First-principles data

Q: What does PBEsol give for Mg5CdS3Se3 in Pmm2?
A: The εs is 20.4.

Q: What does r2SCAN give for Fr2NbSeCl5 in No. 107 (+3% strain along [001], no Poisson relaxation)?
A: The εs is 6.6.

Q: What does BLYP give for cubic perovskite cesium magnesium trichloride (pressurized to 2 GPa)?
A: The εs is 9.5.

Task: estimate the PBEsol result for HgHfF6 in No. 148.
Answer: εs 7.6

Q: What does PBEsol give for LaLu3N2Se2F2 in No. 8 (biaxial ε∥ = +1%, (010) plane)?
A: The εs is 15.6.

Task: estimate the PBEsol result for In2AlGaP3As in No. 8 (biaxial ε∥ = -0.5%, (010) plane) (remark: doubtful).
Answer: εs 13.4

Task: estimate the LDA result for CsTlO2 in No. 166 (biaxial ε∥ = -2.25%, (0001) plane).
Answer: εs 15.3

Task: estimate the PBEsol result for Sc2InYN4 in No. 166.
Answer: εs 52.2

Task: estimate the PBEsol result for MgGeP2O8 in No. 12.
Answer: εs 9.1

Task: estimate the r2SCAN result for BaMgAsBr in No. 129 (biaxial ε∥ = -2%, (110) plane).
Answer: εs 14.9

Task: estimate the r2SCAN result for CaGeF4 in No. 38.
Answer: εs 15.6

Q: What does r2SCAN give for MgCdSn2O6 in No. 6?
A: The εs is 8.7.